First-principles data

We ran GGA-PBEsol on TaCo3 (P63/mmc, hexagonal) and found that its reflectance at 589 nm is 61.46 %, its refractive index at 589 nm is 4.830, its extinction coefficient at 589 nm is 4.017, its refractive index at 193 nm is 1.182 and its extinction coefficient at 193 nm is 2.738. We ran MS-B86bl on A7 P (R-3m) and found that its reflectance at 589 nm is 59.84 %, its refractive index at 589 nm is 4.914, its extinction coefficient at 589 nm is 3.738, its refractive index at 193 nm is 1.339 and its extinction coefficient at 193 nm is 3.315. As measured, P (yellow, I-43m) has a refractive index of 2.1442 (at 589 nm, 298 K). When Ni3AlGe2 (P4/mmm, tetragonal) (at p = 2.5 GPa) is calculated with GGA-PBEsol, the reflectance at 589 nm is 47.03 %, the refractive index at 589 nm is 2.470, the extinction coefficient at 589 nm is 2.571, the refractive index at 193 nm is 1.641 and the extinction coefficient at 193 nm is 2.781. We ran MVS on Al4GaN4As (I-4m2, tetragonal) (under uniaxial strain of -1.5% in the [001] direction) (remark: doubtful) and found that its reflectance at 589 nm is 8.071 %, its refractive index at 589 nm is 1.757 and its extinction coefficient at 589 nm is 0.210. When SrPdH6 (R-3m, rhombohedral) (using the SrNiH6 cell parameters) is calculated with HSE06+BSE, the reflectance at 589 nm is 23.70 % and the refractive index at 589 nm is 2.897. We ran GGA-PBEsol on MgPd3 (Pmmn, orthorhombic) and found that its reflectance at 589 nm is 60.47 %, its extinction coefficient at 589 nm is 3.665, its refractive index at 193 nm is 0.837 and its extinction coefficient at 193 nm is 1.375. We ran GGA-PBEsol on Nb6Cr2Sn (Imm2) (-3% biaxial strain in the (001) plane) and found that its reflectance at 589 nm is 62.73 %, its refractive index at 589 nm is 3.368, its extinction coefficient at 589 nm is 4.131, its refractive index at 193 nm is 1.136 and its extinction coefficient at 193 nm is 2.731. When ordered CuIn0.5Al0.5Se2 (Ama2, orthorhombic) is calculated with SCAN, the reflectance at 589 nm is 26.71 %, the refractive index at 589 nm is 3.007, the extinction coefficient at 589 nm is 0.596, the refractive index at 193 nm is 2.293 and the extinction coefficient at 193 nm is 2.011. When 2H-AgAlO2 (+1.2% biaxial strain parallel to (11-20)) is calculated with HSE06+BSE, the reflectance at 589 nm is 17.87 % and the refractive index at 589 nm is 2.464. We ran GGA-PBEsol on NaCl-type ZnS (-2.4% biaxial strain parallel to (001)) and found that its reflectance at 589 nm is 29.93 %, its refractive index at 589 nm is 3.416, its extinction coefficient at 589 nm is 0.009, its refractive index at 193 nm is 1.470 and its extinction coefficient at 193 nm is 2.463. Experimentally, unstrained ZnS (β, F-43m) has a refractive index of 2.36 (single crystal, at 600 nm). When 1T-SiTe2 (P-3m1) is calculated with r2SCAN+D4, the reflectance at 589 nm is 39.07 %, the refractive index at 589 nm is 3.469, the extinction coefficient at 589 nm is 1.674, the refractive index at 193 nm is 1.364 and the extinction coefficient at 193 nm is 2.228. We ran r²SCAN on Hf2CN (C2/m, monoclinic) (at p = 4.5 GPa) (remark: doubtful: two programs disagree under PBEsol) and found that its reflectance at 589 nm is 45.30 %, its extinction coefficient at 589 nm is 1.758 and its extinction coefficient at 193 nm is 1.754. When PbNbO3 (Pm-3m) (on the lattice of PbTiO3) is calculated with GGA-PBEsol, the reflectance at 589 nm is 56.84 %, the refractive index at 589 nm is 0.432, the extinction coefficient at 589 nm is 1.397, the refractive index at 193 nm is 2.698 and the extinction coefficient at 193 nm is 1.790. When TiMn4Al (F-43m) (-4.5% biaxial strain in the (111) plane) is calculated with SG4, the reflectance at 589 nm is 69.00 %, the refractive index at 589 nm is 3.559, the extinction coefficient at 589 nm is 5.014, the refractive index at 193 nm is 0.856 and the extinction coefficient at 193 nm is 2.521. We ran r²SCAN on SrBi2NbO6 (R3, rhombohedral) and found that its reflectance at 589 nm is 14.79 %, its refractive index at 589 nm is 2.169, its extinction coefficient at 589 nm is 0.374, its refractive index at 193 nm is 1.916 and its extinction coefficient at 193 nm is 1.684. We ran GGA-PBEsol on Ti4TaSi5 (P4/mmm) and found that its reflectance at 589 nm is 65.95 %, its refractive index at 589 nm is 2.228, its extinction coefficient at 589 nm is 3.969, its refractive index at 193 nm is 1.809 and its extinction coefficient at 193 nm is 2.678. When Cu9ZnGa2 (P4/mmm) is calculated with GGA-PBEsol, the reflectance at 589 nm is 67.94 %, the refractive index at 589 nm is 1.305, the extinction coefficient at 589 nm is 3.312, the refractive index at 193 nm is 1.152 and the extinction coefficient at 193 nm is 1.851. When CaIrPd (Imma) is calculated with r²SCAN, the reflectance at 589 nm is 61.60 %, the refractive index at 589 nm is 2.562, the extinction coefficient at 589 nm is 3.742, the refractive index at 193 nm is 1.327 and the extinction coefficient at 193 nm is 1.538. We ran HSEsol on AsF3 (Ama2, orthorhombic) (remark: doubtful: the result may owe much to the strain of another method's geometry) and found that its reflectance at 589 nm is 4.558 %, its refractive index at 589 nm is 1.543, its refractive index at 193 nm is 1.882 and its extinction coefficient at 193 nm is 0.000. When ordered Sn0.5Ge0.5In2Se4 (R3m, rhombohedral) is calculated with r²SCAN, the reflectance at 589 nm is 28.87 %, the refractive index at 589 nm is 3.143, the extinction coefficient at 589 nm is 0.716, the refractive index at 193 nm is 1.533 and the extinction coefficient at 193 nm is 2.147. When Hf2Ni4ZnGa (P-3m1, trigonal) (under uniaxial strain of +1.6% in the [1-100] direction) is calculated with GGA-PBEsol, the reflectance at 589 nm is 47.39 %, the refractive index at 589 nm is 2.705, the extinction coefficient at 589 nm is 2.615, the refractive index at 193 nm is 1.361 and the extinction coefficient at 193 nm is 2.248. We ran r²SCAN on YPd5S (P4/mmm, tetragonal) and found that its reflectance at 589 nm is 52.33 %, its refractive index at 589 nm is 2.953, its extinction coefficient at 589 nm is 3.025, its refractive index at 193 nm is 1.225 and its extinction coefficient at 193 nm is 1.866. When ordered Ga0.6Al0.4P0.8Sb0.2 (R3m, rhombohedral) (under biaxial strain of -2.25% in the (11-20) plane, other dimensions fixed) is calculated with GGA-PBEsol, the reflectance at 589 nm is 35.67 %, the refractive index at 589 nm is 3.954, the extinction coefficient at 589 nm is 0.215, the refractive index at 193 nm is 1.212 and the extinction coefficient at 193 nm is 2.766. When Sc2C (P-3m1) (at 16 GPa) is calculated with LAK, the reflectance at 589 nm is 34.45 %, the refractive index at 589 nm is 3.003, the extinction coefficient at 589 nm is 1.517, the refractive index at 193 nm is 1.635 and the extinction coefficient at 193 nm is 1.462. When TlAlPAs (I41md, tetragonal) (using the InAlPAs cell parameters) is calculated with r²SCAN, the reflectance at 589 nm is 58.08 %, the refractive index at 589 nm is 3.360, the extinction coefficient at 589 nm is 3.613, the refractive index at 193 nm is 1.315 and the extinction coefficient at 193 nm is 2.397. We ran rev-vdW-DF2 on Ti3NbAl12 (Im-3m, cubic) and found that its reflectance at 589 nm is 48.91 %, its refractive index at 589 nm is 2.980, its extinction coefficient at 589 nm is 2.737, its refractive index at 193 nm is 0.814 and its extinction coefficient at 193 nm is 3.171. We ran GGA-PBEsol on SrCa2MoN4 (Pmn21, orthorhombic) (remark: doubtful: the pseudopotential, basis or grid may have caused an error) and found that its reflectance at 589 nm is 20.77 %, its refractive index at 589 nm is 2.675, its refractive index at 193 nm is 1.816 and its extinction coefficient at 193 nm is 1.740. We ran r²SCAN on HfZr2NbO8 (I4/mmm, tetragonal) (remark: doubtful: a missing or small moment may come from starting with too little spin, or none) and found that its reflectance at 589 nm is 15.42 %, its refractive index at 589 nm is 2.291, its extinction coefficient at 589 nm is 0.055, its refractive index at 193 nm is 2.858 and its extinction coefficient at 193 nm is 1.092. When ordered Mg0.25Hg0.75S0.5Se0.5 (R3m, rhombohedral) (-1% biaxial strain parallel to (0001)) is calculated with r²SCAN, the reflectance at 589 nm is 24.64 %, the refractive index at 589 nm is 2.864, the extinction coefficient at 589 nm is 0.522, the refractive index at 193 nm is 2.374 and the extinction coefficient at 193 nm is 1.586. We ran r²SCAN on Hf6PtAl2 (P-62m, hexagonal) (under uniaxial strain of +0.8% in the [1-100] direction) and found that its reflectance at 589 nm is 49.35 %, its refractive index at 589 nm is 3.801, its extinction coefficient at 589 nm is 2.640, its refractive index at 193 nm is 1.626 and its extinction coefficient at 193 nm is 1.946. When Hf2Ga3 (Cmcm, orthorhombic) is calculated with GGA-PBEsol, the reflectance at 589 nm is 49.91 %, the refractive index at 589 nm is 3.808, the refractive index at 193 nm is 1.278 and the extinction coefficient at 193 nm is 2.670. When Ti4CuRh (P4/mmm) is calculated with r²SCAN, the reflectance at 589 nm is 61.57 %, the refractive index at 589 nm is 3.631, the extinction coefficient at 589 nm is 4.043, the refractive index at 193 nm is 1.085 and the extinction coefficient at 193 nm is 2.419.